Calculated properties

CH3CHI adsorbed on Ir(111) precovered with 11.6 F per nm², 1.03 nm² cell
functional: RPBE//rev-vdW-DF2
remark: the same calculation in rev-vdW-DF2 missed its lab check on clean surfaces
formation energy (gas-phase references: CH4, HI, H2): 1.23 eV

a-Al2O3/a-InGaZn4O7 stack, O atom (bonded to 3 Al at 1.73 to 1.82 Å; 3.3 Å from the defect's centre; 4.1 Å into the amorphous Al2O3 from the interface) at an O vacancy with 2 N in place of 2 O beside it (charge +5; spin moment 1 μB; 0.9 Å into the amorphous Al2O3 from the interface) in a stack
functional: PBEsol ΔSCF on HSE06 geometries
remark: atoms' shifts narrowly missed their lab check; one small model of the interface; the mean of any spin-split line; includes a wider rearrangement of the stack; atoms move off their sites
O 1s binding energy shift relative to the average inside the defect-free amorphous Al2O3: 1.50 eV

the reaction Ru(CH2CHCH2)2(cod)* → Ru(CH2CHCH2)(CH2CCH2)(cod)* + H* on Ru(0001) precovered with 10.1 H per nm², 1.59 nm² cell, cod: 1,5-cyclooctadiene
functional: optB88-vdW//rev-vdW-DF2
remark: the same calculation in rev-vdW-DF2 missed its lab check on clean surfaces' barriers; the search may have missed a lower arrangement of the layer; it binds differently on the clean surface
transition-state destabilisation relative to the clean surface, both energies referenced to the gas (positive = less stable): 0.59 eV

gaseous Si(allyl)(OMe)3, name: (allyl)trimethoxysilane
functional: ωB97M-V//ωB97X-D3(BJ)
change in cation energy upon geometry optimization from the neutral structure: -0.80 eV

one Ir-for-Si substitution 1.4 Å deep in NiSi2(111) with Si termination
functional: RPBE on rescaled rev-vdW-DF2 geometries
remark: the same calculation in rev-vdW-DF2 missed its lab check on pure metals
Ir_Si defect formation energy with chemical potentials from solid Ir and solid Si: 0.08 eV
segregation energy E_seg with respect to the same type of site at a depth of 4.6 Å (negative if this site is favoured): 0.20 eV

reaction of HCl with AlCl2(NH2)(H2O) in water to give NH3 and AlCl3(H2O), pure water as a continuum only, non-dissociated solutes at 1 mol/L
functional: ωB97M-V/SMD//B3LYP-D4
remark: checked against only a few measurements
free-energy change ΔG from reactants to products at 25 °C: 6.9 kJ mol⁻¹
reaction energy (electronic, no ZPE or thermal corrections): 5.4 kJ mol⁻¹

Fe [Im-3m], in shear on (112) along [11-1], other stresses relaxed
functional: PBEsol
strain along the plane normal under 1.4% shear: -0.1 %
strain along the plane normal under 3.5% shear: -0.3 %
strain along the plane normal under 7% shear: -0.3 %
strain along the plane normal under 10.5% shear: 0.0 %
strain along the plane normal under 14% shear: 0.7 %
strain along the plane normal under 17.5% shear: 1.4 %

RhCl3 adsorbed on Si-terminated MnP-type RhSi(011) (axes b < a < c) precovered with 7.6 CH3 per nm², surface cell area 1.58 nm²
functional: optB88-vdW//rev-vdW-DF2
remark: the same calculation in rev-vdW-DF2 missed its lab check on clean surfaces; the layer rearranges into a higher form than its reference, and a lower one may exist; an adsorbed state may be short-lived; it may split as it lands; the search may have missed a lower arrangement of the layer
change in adsorption energy relative to the clean surface (positive = weaker binding): 2.47 eV

Si–Co–Si-terminated CoSi2(111) dosed from the pristine state to 16.4 adsorbed Cl per nm², removal of one surface atom as CoCl3(g), 1.10 nm² surface cell
functional: RPBE//r²SCAN+rVV10
remark: not checked against measurements; a rebuilt layer, which a real surface needn't reach; an upper bound; r2SCAN+rVV10's magnetism here may be an artefact
lowest removal energy found among the sites, with any ligands supplied by the surface: 0.95 eV

hydroxylated hexagonal La2O3(0001), with 10.0 OH per nm², surface O atom (bonded to H and 2 La, and to Al of the adsorbate; donating an H bond to O; 0.2 Å above the adsorbate-free surface's top heavy atom) beside the adsorbed product of the step O-H* + AlEt3 → O-AlEt2* + C2H6, coverage 0.83 per nm²
functional: r²SCAN+rVV10
remark: one of several forms of this termination; the surface is metastable, as it has a lower form; the product may have lower forms
bond length d(O-H): 0.98 Å
minimum O–La bond length: 2.61 Å
max. O-La bond distance: 2.79 Å
oxygen–aluminum bond distance to the adsorbate: 1.82 Å
H···A contact length of the donated hydrogen bond (A = O): 1.90 Å

amorphous In-Zn-O with In:Zn = 1:1, O atom (bonded to 1 In and 2 Zn at 1.94 to 2.04 Å), quenched, defect-free, sample ID 7
functional: r²SCAN with semicore states
remark: such values missed their lab check; a learned potential made the glass
C_Q (e²qQ/h) of ¹⁷O: 4.82 MHz

wurtzite InN [P63mc], Cd on In's site, with chemical potentials relative to the elements of 0 eV for Cd and 0 eV for In
functional: r²SCAN with HSE06 band edges
remark: an unsure finite-size correction; not checked against measurements
formation energy in the -1 charge state with the Fermi level at the valence band maximum: 3.05 eV

single Rh adatom at an A step (with a square microfacet) of Pt(111)
functional: transition-state theory on PBEsol
remark: the same calculation in r2SCAN+rVV10 missed its lab check on barriers; functionals disagree on its spin
single-path rate of terrace migration by hopping at 25 °C: 8.2e+08 s⁻¹
single-path rate of terrace migration by hopping at 100 °C: 4.1e+09 s⁻¹
single-path rate of terrace migration by hopping at 250 °C: 2.6e+10 s⁻¹
single-path rate of terrace migration by hopping at 400 °C: 7.1e+10 s⁻¹

amorphous In-Zn-O with In:Zn = 5:1, O atom (neighbours In at 2.03 Å (which has 6 O), In at 2.04 Å (5 O), In at 2.10 Å (5 O)), undefected host, quenched structure no. 3, broadening width 1 eV, energies corrected to reproduce the experimental peak in ZnO
functional: LAK with a full core hole on r²SCAN geometries
remark: not checked against measurements; a learned potential made the glass
X-ray absorption cross-section σ at O K-edge peak 1 of 3: 0.95 Mb
oxygen K-edge photoabsorption cross section at peak 2 of 3: 0.84 Mb
σ_peak (O K-edge XAS, peak 3 of 3): 0.40 Mb

tetragonal PbTiO3 [P4mm], Au on Pb's site, with the pure elements as reservoirs
functional: HSE06
remark: not checked against measurements
formation energy ΔE_f with the Fermi level at the center of the bandgap: 3.58 eV
favoured charge state with the Fermi energy at the middle of the band gap: -1 e
formation energy in the +1 charge state with the Fermi level at the valence band maximum: 2.51 eV
formation energy in the -1 charge state with the Fermi level at the valence band maximum: 5.13 eV

α-cristobalite SiO2(101) with 4.9 single silanols per nm², band of the O-H stretch of OH bonded to Hf and Si (one mode per cell) at the reacting site after the step O-HfCl2(OH)* + H2O → O-HfCl(OH)2* + HCl (earlier: HfCl4 binds at O-H and loses Cl as HCl, then H2O replaces the grafted group's Cl with OH, releasing HCl), 1.6 nm² cell
functional: rev-vdW-DF2
remark: the product may have lower forms
bond length averaged over the stretching bonds: 0.978 Å

ferroelectric t-KNbO3(001) (P4mm) between (001)-oriented rhodium plates with no voltage across them, film 16 cation planes thick, NbO2/KO terminations (bottom/top), fcc Rh strained to the film, abrupt interfaces and a single domain, P pointing up, reached by spontaneous polarization reversal from down, plane 1 next to the bottom interface
functional: r²SCAN+rVV10
remark: not checked against measurements
N(E_F) in cation plane 7: 4.8e-05 per eV per cation
N(E_F) in cation plane 8: 5.9e-07 per eV per cation
N(E_F) in cation plane 9: 3.9e-05 per eV per cation
N(E_F) in cation plane 10: 1.1e-06 per eV per cation
N(E_F) in cation plane 11: 0.00035 per eV per cation
N(E_F) in cation plane 12: 1.1e-05 per eV per cation

unmodified cobalt (0001), ordered monolayer of the carboxylic acid C8H8O2 (R-COOH → RCOO* + ½ H2, R = benzyl)
functional: rev-vdW-DF2
remark: this kind of calculation missed its lab check
packing density with the lowest energy per molecule among 3.17, 3.81 and 4.76: 3.81 molecules/nm²

Rh(111) (clean), band of the rock of CH3 bonded to Al (mixed with the Al-C stretch of CH3 bonded to Al; 2 modes per cell) at the reacting site after the step AlMe3 → AlMe2* + Me*, cell area 1.0 nm²
functional: r²SCAN+rVV10
remark: not checked against measurements; the product may have lower forms
surface-normal component of the infrared intensity per cell: 1.2 km/mol

formation of Ti(CH2)Cl3 and HCl from Ti(CH3)Cl3 and a free Cl atom via gas-phase abstraction
functional: ωB97X-D3(BJ)
activation entropy at 298 K and 1 bar relative to the separated reactants on the doublet surface: -109.2 J/(mol K)
ZPE correction to the doublet barrier height measured from the isolated reactants: -17.9 kJ mol⁻¹

shorted FeCAP made of (001)-oriented Pca21 Hf0.5Zr0.5O2 and (0001)-oriented, boron-terminated TiB2 electrodes, 8 cation planes in the ordered alloy film, lattice mismatch taken up by straining the AlB2-type TiB2, sharp-interface monodomain model, polarization relative to the cubic fluorite parent
functional: LDA on r²SCAN+rVV10 geometries
remark: the same calculation in r2SCAN+rVV10 missed its lab check; includes any change in the interface's bonding
ΔΦ_B for electrons (P away from electrode − P toward electrode): -0.94 eV

SiC [F-43m], Ga on Si's site at the perfect screw dislocation, Burgers vector 1/2⟨110⟩, line along ⟨110⟩, core structure: glide set, reconstructed with a double period, one defect per 12.3 Å of line
functional: HSE06 on r²SCAN geometries
remark: not checked against measurements
lowest-formation-energy charge state in the dislocation core, E_F at midgap: -1 e
equilibrium charge state q in the bulk for E_F = E_VBM + E_g/2: -1 e
core-site defect level (+1/-1) above bulk E_v: 1.09 eV
ε(0/-1) − E_VBM in the bulk: 0.25 eV

InF3(01-12), ligand transfer F* + SiBr4 → Br* + SiFBr3, which hands Br to a top In atom (originally bonded to 6 F), 1.17 nm² surface cell
functional: r²SCAN+rVV10
remark: not checked against measurements
reactant adsorption energy before reaction (negative means binding): -0.50 eV
ΔE_r from isolated reactants to desorbed products: -1.05 eV
energy change from the separated reactants to the products as adsorbed, desorption not included: -1.29 eV
E_des of the gaseous product: 0.25 eV

gaseous Ni(CO)3(NCMe), name: (acetonitrile)tricarbonylnickel
functional: G0W0@ωB97X-D3(BJ)//ωB97X-D3(BJ)
remark: not checked against measurements
ionization energy of occupied level 7, counted from the highest, degenerate levels grouped: 16.0 eV
ionization energy of occupied level 8, counted from the highest, degenerate levels grouped: 16.8 eV
ionization energy of occupied level 9, counted from the highest, degenerate levels grouped: 18.1 eV
ionization energy of occupied level 10, counted from the highest, degenerate levels grouped: 18.3 eV
ionization energy of occupied level 11, counted from the highest, degenerate levels grouped: 18.6 eV
ionization energy of occupied level 12, counted from the highest, degenerate levels grouped: 25.6 eV

polar orthorhombic (Pca21) HfO2 with Mg on 3.12% of the cation sites and compensating vacancies on 1.56% of the O sites, (001) film at +2% biaxial strain, one quasi-random Hf31MgO63 cell, uniform polarization reversal with oxygen crossing the cation planes, through Pbcm
functional: HSE06 on r²SCAN+rVV10 geometries
calculated electronic band gap (at the transition state): 4.86 eV

potassium interstitial close to the SiO2/Si3N4 interface, 2.6 Å into the amorphous SiO2 from interface 2, bonded to 7 O at charge +1
functional: TASK
remark: one site in one model; shallow levels aren't counted
q for E_VBM ≤ E_F ≤ E_CBM in a-Si3N4: 1 e

additional C atom in a-Ru72B28, averaged over supercells, most stable site in each
functional: r2SCAN
remark: a most stable site has a host atom moved to another place, and a lower one may have been missed; a learned potential made the glass
r_min from C to the host: 1.98 Å
C coordination number: 5.7

Mo adatom on the Mo/Si-terminated (110) surface of C11b MoSi2, bulk-truncated surface
functional: RPBE + transition-state theory with r²SCAN vibrations
remark: the same calculation in r2SCAN missed its lab check on pure metals' adatoms; its lowest form is Mo on Si's site plus Si adatom; uses lower magnetic states in which it wasn't relaxed; this ideal face wouldn't be stable in equilibrium
log10 of the defect diffusion coefficient in cm²/s at 300 °C perpendicular to [-110]: -17.1

hydroxylated wurtzite ZnO(0001) surface with 5.6 OH per nm² in bridge sites, surface O atom (bonded to H and Zn; accepting an H bond from O; 0.6 Å above the adsorbate-free surface's top heavy atom) beside the adsorbed product of the step O-H* + ZrCp(NMe2)3 → O-Zr(C5H5)(NMe2)2* + HNMe2, coverage 0.92 × 10¹⁴ cm⁻²
functional: r²SCAN+rVV10
remark: the slab has an unscreened polarization field; the product may have lower forms
bond length d(O-H): 0.96 Å
bond length d(O-Zn): 1.93 Å
H···A distance as acceptor A in O–H···A: 1.59 Å

m-hafnium oxide, Al-Ti pair (Al_Hf–Ti_Hf), charge -1, atom: Al with 6 O at 1.85 to 2.12 Å, part of the defect
functional: r2SCAN
ground-state partial charge on aluminum from Bader analysis: 2.52 e

wurtzite AlN [P63mc], O on N's site next to Zr on Al's site, charge +1, spin 1/2, about Cs symmetry, nucleus: N with 3 Al at 1.87 to 1.88 Å and 1 Zr at 2.21 Å, 2.21 Å from the atom with the most spin
functional: HSE06
p contribution to the site's PAW-sphere spin magnetisation: 0.008 electrons

Si(001)-(2×1) slab with the remaining surface sites passivated by hydrogen, band of the Ge-Si stretch of SiH3 bonded to Ge (one mode per cell) at the reacting site after the step SiH3Cl(g) → SiH3* + Cl* (at the two atoms of one dimer (bare Ge and bare Ge)), cell area 2.4 nm²
functional: rev-vdW-DF2
remark: not checked against measurements; the product may have lower forms
surface-normal component of the infrared intensity per cell: 0.2 km/mol